DFT results

When the oxygen vacancy after NH addition in the near-interface region of an all-amorphous SiO2-on-InGaZnO4 stack (model #2) (at a depth of 1.3 Å in amorphous InGaZnO4 from interface 2) is calculated with HISS (remark: one site in one model; a metastable level in HSE06; the glass itself may hold the carrier; the passivant doesn't stay bonded at the defect; the defect moves or rebonds away from this site; includes a wider rearrangement of the stack; an unsure charge correction; the same calculation in HSE06 missed its lab check), the thermodynamic charge-state transition energy (+5/+4) measured from the valence band top of amorphous InGaZnO4 is 3.52 eV.